DFT results

| Crystal | Space group | Functional | HSE06 rms displacement of Te along one axis at 298 K [Å] | HSE06 Te-projected mean phonon frequency [cm⁻¹] |
|---|---|---|---|---|
| chalcopyrite CuGaTe2 | I-42d, No. 122 | harmonic phonons in HSE06 (as a correction to r²SCAN's) | 0.1001 | 118 |